DFT results

According to HSE06+D3(BJ), C6H12AgN2O8 (space group P-1) ((001) biaxial strain, ε∥ = +2.4%, ε⊥ = 0) has a computed band gap of 0.0 eV.
At the HSEsol level, Ta5WCo6 (space group Immm) (remark: doubtful: a missing or small moment may come from starting with too little spin, or none) shows a volume of 13 Å3/atom.
According to SCAN, MgCdHg2Se4 (space group P3m1) (ordered P3m1 structure with 30% unlike-atom pairs) (remark: doubtful: it includes the strain energy of another functional's geometry) has a formation enthalpy of -0.6 eV/atom.
According to TM, ScAuPd (space group P4/mmm) has a formation enthalpy of -0.7 eV/atom.